Simulation summary

compound; symmetry; case; method; remark; result
stannite CZGeS; -; substitutional rhenium impurity at the zinc site (Re_Zn), 1-in-5 replacement; r²SCAN; doubtful: the moment doesn't fit the electron count, so bands are partly filled on this k-mesh; "net spin moment of the cell 0.779 μB; largest spin moment on one atom 0.118 μB"
W7FeB4; Amm2, No. 38; well-separated dopants; MS-PBEl; -; "density of states within about 0.4 eV of the Fermi level 0.512 states/eV per atom; spin polarisation near the Fermi level -4.34 %; net spin moment of the cell 4.075 μB; largest spin moment on one atom 2.031 μB"
B6C; R-3m, No. 166; -; r²SCAN+SOC; doubtful: the average over energy may be far from the value at the Fermi level itself, and can even change the other way; density of states within about 0.4 eV of the Fermi level 0.137 states/eV per atom
Pd2Se3; Cmcm, No. 63; nanosheet, layer count 3; r²SCAN+D3(BJ); -; electron affinity 4.55 eV
SrCa2Zn2; Cmmm; (100) surface, 8.8 Å film; GGA-PBEsol; -; surface energy 0.68 J/m²
Cu2SrAs2; -; film, in (100) orientation,, ~11 Å thick, indexed on the ordered crystal's axes, outermost Cu replaced by Pd; GGA-PBEsol; -; theoretical band gap 0.00 eV
ZnMg3C4N8; R-3m, No. 166; -; vdW-DF2; -; theoretical band gap 2.27 eV
CuPtSb; Cmce; (001) surface, 12.9 Å film; HSE12s; -; work function 4.78 eV
NiInO3; R3c, No. 161; substitutional tin impurity at the nickel site (Sn_Ni), 1-in-8 replacement; r²SCAN; doubtful; net spin moment of the cell 7.999 μB
Cd5MgTe6; Cm, No. 8; -; r²SCAN+D3(BJ)-ATM; -; theoretical smallest direct gap 1.499 eV
InAl4P5; I-4; (100) surface, 8.8 Å film; AM05; -; electron affinity 4.89 eV
NaSr2Ta3O9; P-3m1; -; r²SCAN; -; "lattice constant a 5.662 Å; lattice constant c 6.933 Å"
LuF3; Pm-3m; Hf substituting for Lu, 1 in 8; r²SCAN; -; "lattice constant a 4.253 Å; mean distance from the doped site to its 6 nearest neighbours 2.080 Å; change in volume per atom -0.837 %"
GaAlNP; Pmc21; (110) surface, 15.2 Å film; GGA-PBEsol; -; surface energy 0.76 J/m²
CaSbO4; P-1, No. 2; -; MACE-MPA-0 (machine-learned potential); -; bulk modulus 91 GPa
WSe6ICl6; P-1, No. 2; -; rMS-RPBEl; -; density of states within about 0.4 eV of the Fermi level 0.560 states/eV per atom
Sn3Pd3Mg2; P63/mcm, No. 193; substitutional lead impurity at the magnesium site (Pb_Mg), 1-in-8 replacement; HSEsol; -; density of states within about 0.4 eV of the Fermi level 0.284 states/eV per atom
Sn5In4(0 1 0) surface; C2/m, No. 12; 9.6 Å thin film; HSE; -; work function 4.03 eV
PtNiCu2Al6; Cm; (010) surface, 8.3 Å film; MS0; -; work function 4.75 eV
zircon-type ScAsO4; I41/amd; neutral H interstitial, 36-atom cell; WC; -; "net spin moment of the cell 1 μB; largest spin moment on one atom 0.334 μB"
Cu5Co2; Immm, No. 71; -; GGA-PBEsol; -; volume 11.1 Å³ per atom
ordered PbS0.75Te0.25; Pm, No. 6; neutral tellurium on the sulfur site (Te_S) (site 1 of 3), 32 atoms per supercell, pure elements as reference; r²SCAN+rVV10; -; formation energy 0.46 eV
Ti3Ta3Ge4; Amm2; -; GGA-PBEsol; -; density of states within about 0.4 eV of the Fermi level 0.398 states/eV per atom
InAlSi2S6; P312, No. 149; -; HLE17; -; mean electron effective mass 0.34 electron masses
Fe10SnPb; C2/m; -; GGA-PBEsol; -; formation energy 0.15 eV per atom
Cu2TlKCl4(1 0 0) surface; I222, No. 23; 11.0 Å thin film; WC; -; theoretical band gap 2.61 eV
Hg6BeTe7; R3, No. 146; -; MVS; -; "theoretical widest gap near the Fermi level 1.445 eV; theoretical gap between filled and empty levels 1.445 eV"
Ir4FeRu4; I4/mmm, No. 139; -; PBEsol+DMFT; -; "largest lasting moment of a d shell in the paramagnet 1.308 μB; largest instantaneous moment of a d shell 2.222 μB; mass enhancement of the quasiparticles 1.612"
PtTi2(1 0 0) surface; I4/mmm, No. 139; 9.4 Å thin film; PET-MAD-S 1.6 (machine-learned potential); -; surface energy 2.44 J/m²
HfBeSi; P63/mmc, No. 194; substitutional tin impurity at the silicon site (Sn_Si), 1-in-24 replacement; SOGGA; -; substitution energy 1.93 eV
Nb2TaGe6; C222, No. 21; substitutional hafnium impurity at the tantalum site (Hf_Ta), 1-in-4 replacement; GGA-PBEsol; -; density of states within about 0.4 eV of the Fermi level 0.335 states/eV per atom
C54 titanium disilicide; -; substitutional vanadium impurity at the silicon site, 1-in-24 replacement; r²SCAN+SOC; doubtful: it includes the strain energy of another functional's geometry; substitution energy 1.18 eV